With DFT (PBEsol), we obtain for Li6AsPO8 (Pm, monoclinic) a low-frequency dielectric constant of 6.
Calculations on wurtzite CdTe (P63mc) with DFT (PBEsol) (remark: doubtful) yield a low-frequency dielectric constant of 12. Experimentally, CdTe (zincblende, F-43m) has a static permittivity of 10.2 (300 K).
Calculations on AlGa3O6 (Pm, monoclinic) with DFT (PBEsol) yield a low-frequency dielectric constant of 24.
Calculations on rock-salt AgCl (Fm-3m) with DFT (PBE) yield a low-frequency dielectric constant of 15. Experiment gives it a static permittivity of 12.3 (at 2 MHz).
With DFT (LDA), we obtain for IrSbS (Pmn21) (remark: doubtful) a low-frequency dielectric constant of 21.
With DFT (PBE), we obtain for YInAl2O6 (R3, rhombohedral) a low-frequency dielectric constant of 16.
With DFT (PBEsol), we obtain for B1 GaN (remark: doubtful) a low-frequency dielectric constant of 57. In the lab, GaN (hexagonal, P63mc) shows a static permittivity of 9 (298 K).
Calculations on chalcopyrite Ga2PAs (I-42d, tetragonal) with DFT (PBEsol) (remark: doubtful) yield a low-frequency dielectric constant of 14.
With DFT (PBEsol), we obtain for Zn4SeTe3 (Amm2, orthorhombic) (remark: doubtful) a low-frequency dielectric constant of 12.
With DFT (PBE), we obtain for Cu2InAlO4 (C2/m, monoclinic) (remark: doubtful) a low-frequency dielectric constant of 10.
Calculations on Al2AsP (P-4m2) with DFT (PBEsol) (remark: doubtful) yield a low-frequency dielectric constant of 11.
Calculations on ScIn3O6 (R3, rhombohedral) with DFT (PBEsol) yield a low-frequency dielectric constant of 14.
With DFT (PBE), we obtain for Ti2Si2N4SO (Cm) a low-frequency dielectric constant of 15.
Calculations on LuCl3 (C2/m, monoclinic) with PBE+D3(BJ) yield a low-frequency dielectric constant of 6.
Calculations on Si3GeC4 (P-43m, cubic) with DFT (PBE) yield a low-frequency dielectric constant of 11.
Calculations on MgCd2ZnSe4 (I-4, tetragonal) with DFT (PBEsol) (remark: doubtful) yield a low-frequency dielectric constant of 10.